Calculated properties

When TiNi9Si2 [P4/mmm] is calculated with r²SCAN, the abs. cross section per particle volume (small sphere in water, 400–700 nm) is 13 μm²/μm³ and the abs. cross section per particle volume (small sphere in water, 700–1350 nm) is 2.5 μm²/μm³. When CeGaPd [Pnma, no. 62] is calculated with r²SCAN, the ρλ along the worst axis is 27.4 ×10⁻¹⁶ Ω m² and the current spin polarisation P is -10 %. We ran r2SCAN+U+rVV10 on K2CoBr5 [I4mm] and found that its ΔE_hull is 96 meV atom⁻¹ and its density is 3.52 g/cm3. We ran r²SCAN on PS5Sc5 [C2/m, no. 12] and found that its scandium 3d density of states at the Fermi energy per eV per scandium atom is 0.57, its phosphorus 3p density of states at the Fermi energy per eV per phosphorus atom is 0.055 and its sulfur 3p density of states at the Fermi energy per eV per sulfur atom is 0.047. When Y2Ru2Si [C2/c] is calculated with r²SCAN, the imaginary part of the dielectric constant due to interband transitions at 0.5 eV is 43, the imaginary part of the dielectric constant due to interband transitions at 0.75 eV is 46, the imaginary part of the dielectric constant due to interband transitions at 1 eV is 39, the imaginary part of the dielectric constant due to interband transitions at 1.25 eV is 30, the imaginary part of the dielectric constant due to interband transitions at 1.5 eV is 25 and the imaginary part of the dielectric constant due to interband transitions at 2 eV is 21. When F7SnY [P21, no. 4] is calculated with r²SCAN, the average net Bader charge per Y atom is 2.46 e, the average net Bader charge per Sn atom is 2.89 e and the average net Bader charge per F atom is -0.76 e. When Y3IrAl3Ge2 [P-62m] is calculated with r²SCAN, the Ge 4s electron count per atom (filled states) is 1.3, the germanium 4s band centre (filled states only, Fermi level at zero) is -9.26 eV, the Ge 4p electron count per atom (filled states) is 3.1 and the germanium 4p band centre (filled states only, Fermi level at zero) is -3.09 eV. In the lab, InS (orthorhombic, Pnnm) shows an electron mass of 0.4 m_e. When InS (indium monosulfide) [R-3m, no. 166] is calculated with r²SCAN, the in-plane (ab) electron effective mass is 0.32 m_e and the electron effective mass me* along the c direction is 0.13 m_e.